Simulation summary

Compound & System & Theory & Remark & Sn 3d binding energy minus that of tin substituting for gallium in charge state +1 [eV] \\
\hline
ZB GaAs & Be–Sn defect pair (BeGa–SnGa), charge 0, atom: Sn with 4 As at 2.60 to 2.61 Å, part of the defect & HSE06 ΔSCF on r2SCAN geometries & such values missed their lab check, which had only other elements; one k-point can split like atoms by about 0.3 eV & -0.27 \\